Calculations on Hf₂Ti₃C₄ [C2/m] (spin-orbit: if heavy) with the Boltzmann equation for a metal (r²SCAN, scaled by Ziman's formula, with PBEsol's spin-orbit correction) yield an electrical resistivity due to phonon scattering at 77 K in the Ziman approximation, using r2SCAN with any correction for spin-orbit interaction of 1.58 micro-ohm cm.
Calculations on Tl₇Pb₅ [Pmm2] with the Boltzmann equation for a metal (r²SCAN, scaled by Ziman's formula, with PBEsol's spin-orbit correction) yield an electrical resistivity due to phonon scattering at 77 K in the Ziman approximation, using r2SCAN with any correction for spin-orbit interaction of 14.80 micro-ohm cm.
Calculations on HfNi2ZnAl4 [I4/mmm] with the Boltzmann equation for a metal (r²SCAN, scaled by Ziman's formula, with PBEsol's spin-orbit correction) yield an electrical resistivity due to phonon scattering at 77 K in the Ziman approximation, using r2SCAN with any correction for spin-orbit interaction of 1.88 micro-ohm cm.
With the Boltzmann equation for a metal (r²SCAN, scaled by Ziman's formula, with PBEsol's spin-orbit correction), we obtain for Hf2Ge [I4/mcm] an electrical resistivity due to phonon scattering at 77 K in the Ziman approximation, using r2SCAN with any correction for spin-orbit interaction of 4.22 micro-ohm cm.